Computed values

Formula  Symmetry  System  Functional  Work function φ [eV]
LaRu2GeSi  I4mm  (100) surface, 6.3 Å film  GGA-PBEsol  4.1